DFT results

The reaction SH* → S* + H* (decomposition of an adsorbed fragment; the group's H moves to a surface Ge atom that is bonded to its site, and its S atom bonds to a surface Ge atom that is two bonds from its site) at neighbouring atoms of two dimers in one row (Ge-SH and Ge-H) on Ge(001) 2×1 surface without co-adsorbates (2.56 nm² cell) was studied in transition-state theory on HSE06-D3(BJ)//r2SCAN+rVV10 (remark: r2SCAN+rVV10 missed its lab check on barriers; a state with two lone dangling bonds may have a lower, spin-polarized form), where its log10[k(300 °C)/s⁻¹] equals 1.2, its log10[k(400 °C)/s⁻¹] equals 2.8 and its log10[k(500 °C)/s⁻¹] equals 4.0.

Within transition-state theory on r2SCAN+rVV10, the reaction SnH3* + H* → SnH2* + H2(g) (elimination from an adsorbed fragment; the group's H leaves with the other site's H) at two bonded surface atoms (Si-SnH3 and Si-H) on otherwise H-terminated Si(110) (1.25 nm² cell) (remark: not checked against measurements) is found to have a lg(k/s⁻¹) for passage through the transition state at 400 °C of -1.1, a lg(k/s⁻¹) for passage through the transition state at 600 °C of 2.2, a lg(k/s⁻¹) for passage through the transition state at 800 °C of 4.3 and a lg(k/s⁻¹) for passage through the transition state at 1000 °C of 5.8.

The reaction O-Ru(C5H5)* + O3 → O-Ru(C5H5O3)* (oxidant's insertion; following O-H* + RuCp2 → O-Ru(C5H5)* + CpH; the grafted Ru is bonded to one O and one OH of the surface) on α-cristobalite SiO2(101) with 4.9 single silanols per nm² (1.63 nm² cell) was studied in transition-state theory on r2SCAN+rVV10 (remark: not checked against measurements; a barrierless path may exist; a spin crossing wasn't calculated; its electronic state is in doubt; one determinant describes ozone poorly; the surface has already gained unpaired spins), where its log10 k_ads→TS (k in s⁻¹) at 100 °C equals 2.8, its log10 k_ads→TS (k in s⁻¹) at 200 °C equals 5.0, its log10 k_ads→TS (k in s⁻¹) at 300 °C equals 6.5 and its log10 k_ads→TS (k in s⁻¹) at 400 °C equals 7.5.

Within transition-state theory on RPBE//r2SCAN+rVV10, the etch step (*N)2Si(OH)2 + H2O(g) + H2O(g) → (*N)Si(OH)3 + *NH + H2O(g) (H2O breaking the Si-N back bond, with a second H2O as the proton's relay; once the site has reacted with 1 H2O) on amorphous Si3N4 functionalized with NH2 (4.3/nm²) and NH (4.3/nm²) (at the Si that starts bonded to O at 1.63, O at 1.66, N at 1.75 and N at 1.79 Å, whose 1.75 Å bond breaks, 1.16 nm² cell) (remark: r2SCAN+rVV10 missed its lab check on barriers; its edge-sharing tetrahedra may be unusually reactive; one patch of a glass that a learned potential made; one site of one small amorphous model; the surface is metastable, as it has a lower form) is found to have a log10 of the elementary-step rate constant in s⁻¹ from the adsorbed state at T = 25 °C of -22.7 and a log10 of the elementary-step rate constant in s⁻¹ from the adsorbed state at T = 250 °C of -8.1.

Within transition-state theory on HSE06-D3(BJ)//r2SCAN+rVV10, the reaction Ge2H6(g) → Ge2H5* + H* (dissociative adsorption) at neighbouring atoms of two dimers in one row (bare Ge and bare Ge) on clean Si(001) 2×1 (2.36 nm² cell) (remark: r2SCAN+rVV10 missed its lab check on barriers) is found to have a log10 k_ads→TS (k in s⁻¹) at 800 °C of 9.1 and a log10 k_ads→TS (k in s⁻¹) at 1000 °C of 9.5.

Within transition-state theory on HSE06-D3(BJ)//r2SCAN+rVV10, the ligand transfer F* + B(CH3)3 → CH3* + BF(CH3)2, which hands CH3 to a top Ga atom (originally bonded to 5 F) on (01-12) GaF3 at the fivefold site (2.01 nm² cell) (remark: r2SCAN+rVV10 missed its lab check on barriers; a lower path may exist; the products lie above the transition state) is found to have a log10 k_ads→TS (s⁻¹) at 150 °C, adsorbed state as reactant of 9.7, a log10 k_ads→TS (s⁻¹) at 250 °C, adsorbed state as reactant of 10.3 and a log10 k_ads→TS (s⁻¹) at 350 °C, adsorbed state as reactant of 10.6.

Within transition-state theory on r2SCAN+rVV10, the reaction C2H5* → H* + C2H4(g) (β-hydride elimination; the group's β H atom goes to the In atom that bore the alkyl) at two neighbouring top atoms (In-C2H5 and In-H) on otherwise H-terminated InN(0001) (H on three top atoms in four, 1.30 nm² cell) (remark: not checked against measurements; the products lie above the transition state) is found to have a log10[k(400 °C)/s⁻¹] of 4.7, a log10[k(550 °C)/s⁻¹] of 6.2 and a log10[k(700 °C)/s⁻¹] of 7.3.

The reaction CH3* + H* → CH4(g) (recombinative desorption) at two top atoms that face each other across a trough (Al-CH3 and Sb-H) on otherwise clean AlSb(110) surface (1.61 nm² cell) was studied in transition-state theory on HSE06-D3(BJ)//r2SCAN+rVV10 (remark: r2SCAN+rVV10 missed its lab check on barriers), where its log10[k(400 °C)/s⁻¹] equals 4.3, its log10[k(550 °C)/s⁻¹] equals 5.7 and its log10[k(700 °C)/s⁻¹] equals 6.7.